Calculations on the Ta_Hf-Y_Hf associate in monoclinic hafnium oxide (#14) (charge -1, spin 1/2, about C1 symmetry, nucleus: O with 3 Hf at 2.11 to 2.28 Å and 1 Ta at 2.21 Å, 2.21 Å from the atom with the most spin) with HSE yield a ¹⁷O isotropic hyperfine coupling constant of 0.39 MHz, a uniaxial hyperfine constant b of the oxygen-17 nucleus (A∥ = a + 2b) of -3.92 MHz, a spin-up minus spin-down electron count in the atom's Voronoi cell of 0.040 electrons and an atomic p spin population ρp (PAW sphere) of 0.008 electrons.

With DD-PBE0 on HSE06 geometries, we obtain for the S_O-Cuᵢ associate in quartz (silica) (#154) (charge 0, spin 1/2, about C1 symmetry, nucleus: Cu with 2 O at 2.15 to 2.22 Å, 1 S at 2.22 Å and 1 Si at 2.26 Å, part of the defect and with the most spin) (remark: transition-metal guests' couplings missed their lab check; this charge is never the stable one; the orbital term is left out, and may be large) a dipolar ⁶³Cu hyperfine coupling A_dip (A∥ = A_iso + 2A_dip) of 74.4 MHz.